{"formula": "CuAuSn", "sg": "I4/mmm", "case": "(101) surface, ending in half a plane of Cu over Au", "xc": "DFT-r2SCAN", "E_vac − EF [eV]": 4.57}
{"formula": "In2AuPd", "sg": "P-3m1, no. 164", "case": "(10-10)-oriented surface, terminated by In over PdAu", "xc": "DFT-r2SCAN", "E_vac − EF [eV]": 4.00}
{"formula": "YRh4ZnIn2", "sg": "P4/mmm", "case": "(101) surface, ending in half a plane of YZn over Rh", "xc": "DFT-r2SCAN", "E_vac − EF [eV]": 3.39}
{"formula": "ZnLa5Te4", "sg": "I4/m, no. 87", "case": "(100)-oriented surface, terminated by a half-occupied layer of LaTe over Te", "xc": "r2SCAN+rVV10", "E_vac − EF [eV]": 2.88}
{"formula": "Pd5Ni", "sg": "P4/mmm, no. 123", "case": "(103)-oriented surface, terminated by Pd5Ni over Pd5Ni", "xc": "DFT-r2SCAN", "E_vac − EF [eV]": 5.03}
{"formula": "SbTeSe3", "sg": "P2_1/m, no. 11", "case": "(001)-oriented surface, terminated by a half-occupied layer of Te over Se", "xc": "r2SCAN+rVV10", "E_vac − EF [eV]": 5.17}
{"formula": "Sr2MgPt4Sn3", "sg": "P-4m2", "case": "(100) surface, ending in SrMgPt2Sn over SrPt2Sn2", "xc": "DFT-r2SCAN", "E_vac − EF [eV]": 3.52}
{"formula": "TlNiO3 (thallium nickelate)", "sg": "Pnma, no. 62", "case": "(121)-oriented surface, terminated by O over 3 O", "xc": "DFT-r2SCAN", "E_vac − EF [eV]": 6.04}